Calculated properties

PBEsol on rescaled r²SCAN geometries (VASP) gives Ge-site Sb substitution at the I3 (T2) fault lying in the (0001) plane of Ge in P6_3/mmc (charge +1) (remark: not checked against measurements) an E_seg at the site nearest the fault plane, negative for binding of 0.008 eV. r²SCAN predicts that hafnium on a rhodium site at a coherent twin boundary (CTB) on (111) in Rh in Fm-3m (remark: not checked against measurements) has an E_seg at the site nearest the fault plane, negative for binding of -0.042 eV and a segregation energy at the lowest-energy site near the fault (negative = bound) of -0.138 eV. r²SCAN (VASP) predicts that Si-site In substitution at the I3 (T2) fault lying in the (0001) plane of Si in P6_3/mmc (charge -1) (remark: not checked against measurements) has an E_seg at the site nearest the fault plane, negative for binding of 0.026 eV. HSE06 on r²SCAN geometries predicts that Na on Zn's site at the inversion domain boundary of the type IDB* on (10-10) in ZnO in P63mc (charge -1) (remark: not checked against measurements) has an E_seg at the site nearest the fault plane, negative for binding of -0.087 eV. r²SCAN predicts that He interstitial at the (0001) I2 stacking fault in Zr in P6_3/mmc (remark: not checked against measurements) has a segregation energy for the most stable site in the planar fault, with negative values meaning binding of -0.335 eV. PBEsol on r²SCAN geometries predicts that Cd on Ga's site at the I1 stacking fault on (0001) in GaN in P63mc (charge -1) (remark: not checked against measurements) has a dopant segregation energy at the site closest to the fault plane, taken from the side of the polar fault with the lower dopant energy, negative values meaning segregation is favored of 0.063 eV and a dopant segregation energy at the most favorable site near the fault, taken from the side of the polar fault with the lower dopant energy, negative values meaning segregation is favored of 0.001 eV. r²SCAN gives Ge replacing Mo at the peak of the γ-surface path for a 1/2[11-1] displacement on (112) in Mo in Im-3m (remark: not checked against measurements) an E_seg at the site nearest the fault plane, negative for binding of -0.866 eV. r²SCAN predicts that silicon on a nickel site at an antiphase domain boundary lying on (110) in NiAl in Pm-3m (with a shift of 1/2[1-11], after sliding sideways from the ideal structure) (remark: not checked against measurements) has an E_seg at the site nearest the fault plane, negative for binding of -0.735 eV.